At the transition-state theory on r2SCAN+rVV10 (no better than guessing on published processes) level, the initial uptake of bis(acetylacetonato)dicarbonylruthenium after the inhibitor aniline (100 Pa; a layer with a one-molecule gap in each cell wherever it stays) on bare Ru(0001) versus amorphous SiO2 with 4.1 OH per nm² (precursor at 10 Pa) (remark: this method missed its lab check on sticking probabilities; first steps on ideal surfaces, not a film's selectivity; one patch of a glass that a learned potential made; the limits are for a further step that takes 1 s or no time; the slab has a lower form; this approach missed its lab check on selectivity; uptake on Ru(0001) may be too high; uptake on SiO2 is rough) shows a log10 uptake-rate ratio, Ru(0001) over SiO2, at 150 °C (lower bound) of 5.9 and an upper bound on log10 of the uptake-rate ratio, Ru(0001) to SiO2, at 150 °C of 11.0.